* KRb4CuO2Se (space group P4/mmm): evGW0@r²SCAN calculated band gap 2.5 eV